Computed values

According to Boltzmann equation in r²SCAN, Rb5AlO4 in Pca21 has a r2SCAN coherence fraction κC/(κP + κC) at 300 K of 48 %, a ratio of maximum to minimum directional lattice thermal conductivity at 300 K from the Boltzmann transport equation with the r2SCAN functional of 1.93, a lattice thermal conductivity along the least conductive direction at 300 K (BTE, r2SCAN) of 0.37 W/mK, a mean relative phonon linewidth at 300 K (r2SCAN) of 6.3 % and a r2SCAN BTE lattice thermal conductivity at 300 K, averaged over x, y and z of 0.54 W/mK.